Calculated properties

| Compound | Space group | Case | Functional | Result |
|---|---|---|---|---|
| Th3P4-type La₃Te₄ | - | uniaxial [110] strain of -2% | HSE | calculated bandgap energy 0.0 eV |
| orthorhombic tridymite (SiO2) | C2221 | +3.6% shear strain between [001] and [100] | non-SCC DFTB (tight binding) | strain energy per atom 1.541 meV per atom; shear stress σs 0.989 GPa |
| Nb2VSnSe8 | P3m1 | - | rev-vdW-DF2 | DOS within ~0.4 eV of EF 0.551 states/eV per atom; spin polarization around the Fermi energy 25.76 %; maximum site-projected spin moment 1.215 μB |
| Ca₂Ta₂O₇ (calcium tantalum oxide) | #227 | uniaxial [110] strain of +1% | DD-RSH-CAM | calculated lowest direct bandgap 4.540 eV |